| Formula | System | Theory | Remark | Core-level C 1s binding-energy shift (relative to C bonded to H, 2 C and Mg in gaseous MgCp2) [eV] |
|---|---|---|---|---|
| dehydrated amorphous SiO2 surface exposing strained silicon atoms and bearing 1.4 free OH groups per square nanometer | C atom (in C5H5; bonded to H and 2 C; one of 4 alike) of reacted MgCp2 (split into C5H5Mg (on O) and C5H5 (on Si)), adsorbed at a surface density of 0.69 × 10¹⁴ per cm² | PBEsol ΔSCF on r²SCAN+rVV10 geometries | not checked against measurements; one small patch, and a learned potential made the glass; the surface is metastable, as it has a lower form; other products may be lower | 0.04 |